Computed values

ZnBe2Se3 (space group I-4m2)
functional: r²SCAN+rVV10
compression modulus: 76 GPa

K₈CdZn₇As₈ (space group P6̄m2)
functional: r²SCAN+rVV10
theoretical density: 3.92 g cm⁻³
cohesive energy: 2.45 eV per atom

Zn₃BeS₄ (space group P4̄3m)
functional: DFT-r2SCAN
modulus of rigidity: 42 GPa
E: 107 GPa

MoReOsB6 (space group Ama2)
functional: time-dependent r²SCAN
main EELS peak energy (TDDFT): 26.9 eV

ordered Cd₀.₂₅Zn₀.₇₅Se (space group P6₃mc)
functional: r²SCAN+rVV10
modulus of rigidity: 24 GPa
E: 64 GPa

HfVO3 (space group Pnma)
functional: r²SCAN+U
maximum magnetic moment on an individual atom: 2.10 μB
saturation magnetization: 0.00 T
energy of the lowest non-ferromagnetic order relative to the ferromagnetic state: -4 meV per magnetic atom

BaGa₄Te₇ (space group Pmn2₁)
functional: DFT-r2SCAN
modulus of rigidity: 10 GPa
E: 26 GPa

CsCuGeSe₃(100) (space group P42₁2)
functional: DFT-r2SCAN
surface energy γ: 0.13 J/m²

Hf2TeO6 (space group P-31m)
functional: r²SCAN+rVV10
magnetic moment per atom: 0.00 μB per atom

rock-salt CrN (space group Fm-3m), (121) surface
functional: DFT-r2SCAN
surface energy γ: 2.76 J/m²

rocksalt GaP (space group Fm3̄m)
functional: DFT-r2SCAN
magnetic moment per atom: 0.00 μB per atom

TaV₂P₆ (space group C2/m)
functional: DFT-r2SCAN
heat of formation: -0.66 eV per atom

LiAlSi₃As₄ (space group Pmc2₁)
functional: r²SCAN+rVV10
heat of formation: -0.28 eV per atom

AgPb₂Zn₂GaW₂O₁₂ (space group I4₁/acd), temperature: 300
functional: r²SCAN+U
phonon thermal conductivity in the c direction at 300 K from the BTE with r2SCAN+U force constants: 1.12 W/(m·K)

ErCoB₂ (space group Pnma)
functional: DFT-r2SCAN
remark: 4f levels left out
computed band-gap energy: 0.07 eV

SrRh₂Si₂ (space group I4/mmm)
functional: r²SCAN, with independent particles
365 nm k value of the film: 2.50
refractive index n of the film at 365 nm: 2.12